4H-CSi (P63mc, hexagonal), Cr-for-C substitution (Cr(C)), 4H polytype, quasi-cubic (k) C site, charge +1, 3 unpaired electrons, Cr relaxed off the site, like an interstitial beside a vacancy | HSE06 (partly with r2SCAN force constants) + T-matrix (remark: not checked against measurements; the defect's scattering is probably a little low; a charged defect's resonance can depend on the cell's size; leaves out scattering by the defect's spin or reorientation; from a small supercell, whose images affect the defect strongly) | lowest phonon scattering resonance frequency (sharp or broad) from phase-shift analysis 4.5 THz